- RuAl in #221, migration of the F interstitial, under 1 bar each of HF and H2, as if the solution stayed dilute and no compound formed: r²SCAN + harmonic transition-state theory (remark: not checked against measurements; rough, as the barrier is comparable to kT) log10 of the permeability in atoms/(m s) (100 °C) -32.8, log10 of the permeability in atoms/(m s) (400 °C) -10.3, log10 of the permeability in atoms/(m s) (800 °C) 0.2